Computed values

α-cristobalite SiO2(101) with 4.9 single silanols per nm², reaction In-O-H* + Ti(OMe)4 → In-O-Ti(OMe)3* + MeOH (next cycle's ligand exchange; following O-H* + InMe3 → O-InMe2* + CH4 and then O-InMe2* + H2O → O-InMe(OH)* + CH4 and then O-InMe(OH)* + H2O → O-In(OH)2* + CH4; the grafted In is bonded to one O and one OH of the surface), 1.63 nm² cell
functional: HSE06-D3(BJ)//r2SCAN+rVV10
remark: the starting surface has a lower form
lowest unoccupied energy level of the product slab with respect to vacuum, without any gaseous by-product: -2.09 eV

(10-10)-oriented β-Si3N4 covered by NH2 and NH species at respective areal densities of 4.5 and 4.5 per nm², etch step (*N)3Si(OH) + H2O(g) + H2O(g) → (*N)2Si(OH)2 + *NH + H2O(g) (H2O breaking the Si-N back bond, with a second H2O as the proton's relay), supercell cross-section 1.32 nm²
functional: HSE06-D3(BJ)//r2SCAN+rVV10
vacuum-aligned lowest unoccupied level of the product slab, free of gaseous products: -0.86 eV

otherwise H-covered AlN(0001), reaction H2O(g) + C2H5* → OH* + C2H6(g) (exchange with a surface group; the molecule's H atom bonds to the surface group's C atom, and the rest of the molecule stays on the surface) at a surface Al atom, H on three top atoms in four, a neighbouring Al bears H, 1.00 nm² cell
functional: HSE06-D3(BJ)//r2SCAN+rVV10
remark: its k-points omit Γ, so the gap may be too wide; the surface rearranged as it relaxed
lowest unoccupied energy level of the product slab with respect to vacuum, without any gaseous by-product: -3.24 eV

Si(001) 2x1 (rest of the surface covered with Cl), reaction F* + H* → HF(g) (recombinative desorption) at the two atoms of one dimer (Ge-F and Ge-H), slab area 2.36 nm² per cell
functional: HSE06-D3(BJ)//r2SCAN+rVV10
remark: its k-points omit Γ, so the gap may be too wide
lowest unoccupied energy level of the product slab with respect to vacuum, without any gaseous by-product: -4.87 eV

(2×1)-reconstructed Ge(100) surface with each dimer atom capped by a single H, etch step (*Ge)2(*GeH)Ge• + CF4(g) → (*Ge)2(*GeH)GeF + CF3(g) (the dangling bond taking F from CF4), supercell cross-section 1.28 nm²
functional: HSE06-D3(BJ)//r2SCAN+rVV10
remark: its k-points omit Γ, so the gap may be too wide
vacuum-aligned lowest unoccupied level of the product slab, free of gaseous products: -3.67 eV

diamond(100)-(2×1):H, one H per dimer carbon atom, etch step (*C)2(*CH)CH + HF(g) → (*C)2(*CH)CF + H2(g) (HF replacing H), supercell cross-section 1.01 nm²
functional: r2SCAN+rVV10
remark: its k-points omit Γ, so the gap may be too wide
vacuum-aligned lowest unoccupied level of the product slab, free of gaseous products: -0.58 eV

Si(110):H (1 H per top Si), etch step (*Si)(*SiH)2Si• + CH2F2(g) → (*Si)(*SiH)2SiF + CH2F(g) (the dangling bond taking F from CH2F2), supercell cross-section 1.25 nm²
functional: HSE06-D3(BJ)//r2SCAN+rVV10
remark: its k-points omit Γ, so the gap may be too wide
vacuum-aligned lowest unoccupied level of the product slab, free of gaseous products: -3.18 eV

otherwise H-covered Al0.5Ga0.5N(0001), reaction CH3* + H* → CH4(g) (recombinative desorption) at two neighbouring top atoms (Ga-CH3 and Ga-H), H on three of every four top atoms, 1.02 nm² cell
functional: r2SCAN+rVV10
remark: its k-points omit Γ, so the gap may be too wide; one random arrangement of the alloy
lowest unoccupied energy level of the product slab with respect to vacuum, without any gaseous by-product: -4.20 eV